- TiTaFePt [F-43m], on the lattice of TiTaFeCo: r2SCAN+rVV10 theoretical band-gap energy 0.0 eV
- CrNaSe$_{2}$ [P-3m1], at 1.5 GPa: optPBE-vdW theoretical band-gap energy 0.8 eV
- Co$_{2}$TaSc$_{2}$ [Cmmm]: PBEsol N(E) within ~0.2 eV of E$_{F}$ 1.165 states/eV per atom
- Al$_{3}$Co$_{4}$Si [P4/mmm], at 10 GPa: optPBE-vdW N(E) within ~0.2 eV of E$_{F}$ 0.505 states/eV per atom, spin polarization around the Fermi energy 22.39 %, largest atomic spin magnetic moment 0.458 μ_B, E$_{MAE}$ (easy axis > 0) 0.000 meV/atom, K$_{u}$ 0.006 MJ/m³, μ$_{orb}$ of the most magnetic element 0.007 μ_B
- In$_{4}$BAs$_{3}$Sb$_{2}$ [Cm], biaxial ε$_{∥}$ = +2%, (001) plane: PBEsol V/N 28 Å³ per atom
- FeLaO$_{3}$ [R-3c], all spins aligned parallel: PBEsol a 5.442 Å, cell parameter along the c axis 13.09 Å, ρ$_{calc}$ 7.204 g/cm^3, nearest-neighbor distance averaged over all atoms 2.035 Å; vs measured: FeLaO3 (orthorhombic perovskite, Pbnm setting, Pnma): density 6.656 g/cm³ (X-ray density)
- GaSc$_{2}$Sb [Cmcm], -3.6% uniaxial strain parallel to [001]: r2SCAN V/N 22 Å³ per atom
- Ag$_{4}$SF$_{2}$ [I4/mmm]: rev-vdW-DF2 enthalpy of formation -0.6 eV/atom
- ordered LiIn$_{0.5}$Ga$_{0.5}$SeTe [P1]: PET-OMAD-S+D3(BJ) (machine-learned potential) enthalpy of formation -0.6 eV/atom
- Bi$_{3}$Au$_{12}$Sb [Fmm2]: PBEsol V/N 20 Å³ per atom
- Fe7Ni2 [P-31m]: HISS V/N 13 Å³ per atom
- SnSi5Ge6 [P3m1]: PET-OMat-S (machine-learned potential) elastic tensor component C$_{44}$ 38.83 GPa, Poisson's ratio (Hill) 0.223, empirically estimated Vickers hardness 6.669 GPa, isotropic aggregate V$_{P}$ 5.462 km s⁻¹, polycrystalline transverse sound velocity 3.260 km s⁻¹, Debye temperature (elastic) 377.0 K